When near-interfacial In_i defect in an a-Al$_{2}$O$_{3}$/a-InGaZn$_{4}$O$_{7}$ stack (0.7 Å into the amorphous InGaZn4O7 from interface 2, bonded to 5 O at charge +3, bonded to 5 O at charge +1) is calculated with TASK (remark: one site in one model; shallow levels aren't counted; includes a wider rearrangement of the stack; the defect moves or rebonds away from this site), the equilibrium trap charge state with E$_{F}$ at E$_{v}$ of a-InGaZn$_{4}$O$_{7}$ is 3 e and the stable defect charge for the Fermi level at the bottom of the conduction band of amorphous InGaZn$_{4}$O$_{7}$ is 1 e.